First-principles data

Calculations on RbKCs2Se6 in Cm with DFT-PBEsol yield a bulk modulus K of 15 GPa.